First-principles data

| Crystal | Symmetry | Case | Method | Remark | Result |
|---|---|---|---|---|---|
| monoclinic TiZrO₄ | P2/c, #13 | -1% biaxial strain in the (010) plane | DFT (PBEsol) | - | volume 12.7 Å³ per atom |
| tetragonal Co₂Sr₃O₅Br₂ | I4/mmm, #139 | - | DFT (PBEsol) | doubtful | density of states within about 0.4 eV of the Fermi level 0.570 states/eV per atom; largest spin moment on one atom 1.494 μB |
| CsRbPtI6 | F-43m | - | DFT (PBE) | - | energy of formation -0.95 eV per atom |
| GeSSe | - | sheet, on the lattice of SnSSe | DFT (PBE) | - | theoretical band gap 0.36 eV |
| zinc-blende SnGe | - | - | GFN1-xTB (tight binding) | - | energy relative to the P2 structure 138.0 meV/atom |
| TiZrPtS₆ | - | sheet | DFT (PBE) | - | hole mass (harmonic mean over directions) 0.440 m_e |
| cubic Rh₄CuCoO₈ | F4̄3m, #216 | -0.75% uniaxial strain along [001] | DFT (PBEsol) | - | density 7.305 g/cm³; mean distance to the nearest neighbour 1.982 Å; shortest distance from Co to its first shell of neighbours 1.939 Å; longest distance from Co to its first shell of neighbours 1.939 Å; mean transverse strain 0.307 % |
| rhombohedral Cd₂SSe | R3̄m, #166 | - | DFT-LDA | doubtful | density of states within about 0.2 eV of the Fermi level 0.153 states/eV per atom |
| tetragonal SnTiCa₂O₆ | I4/m, #87 | on the lattice of Pb2TiSnO6 | DFT (PBEsol) | - | mean distance to the nearest neighbour 2.098 Å; mean distance from the Ca site to its 12 nearest neighbours 2.840 Å |
| hexagonal SnAgSc₂N₄ | P6̄m2, #187 | - | DFT (PBEsol) | - | density of states within about 0.2 eV of the Fermi level 0.288 states/eV per atom |
| rhombohedral Al₄C₃ | - | +2.4% uniaxial strain along [1-100] | revPBE+D3(BJ) | - | mean electron mass 0.32 electron masses |
| HfN | P63/mmc | -3% biaxial strain in the (0001) plane, other dimensions held | PET-MAD-S 1.6 (machine-learned potential) | - | lowest optical phonon at the zone centre (negative if imaginary) 148.1 cm⁻¹ |